First-principles data

formula & space group & functional & energy relative to the P41212 structure [meV/atom] \\
\hline
alpha-quartz SiO2 & P3_221, trigonal & rigid-ion Morse (force field) & -58.12 \\